Simulation summary

r²SCAN predicts that intermetallic HfMo₂Mn [P3m1] has a net magnetization of 0.0 μB per atom.

r²SCAN+DMFT at 600 K with a fixed double counting, paramagnetic gives the lithium palladium telluride Li₁₅PdTe₈ [P4₂/mcm] (double counting: fixed, bands: r2scan, kelvin: 600) a calculated paramagnetic-phase band gap from dynamical mean-field theory of 0.0 eV, a mass enhancement m*/m from DFT+DMFT of 1.10, a DMFT Sommerfeld coefficient C_el/T per formula unit of 5.9 mJ/(mol K²), a DMFT long-time local moment along one axis in the paramagnetic state, maximum over sites of 0.10 μB and a largest single-axis instantaneous local moment from dynamical mean-field theory of 0.70 μB.

r²SCAN gives the platinum tungsten oxide Pt₂WO₅ [Pm] a mass density of 9.74 g/cm³, a formation energy with respect to competing phases of 78 meV/atom, a cohesive energy (E_coh) of 5.52 eV/atom and a DOS at the Fermi level of 0.22 per eV per atom.

r²SCAN predicts that calciborite (CaB2O4) [Pccn] has a r2SCAN-calculated ε_inf of 2.76.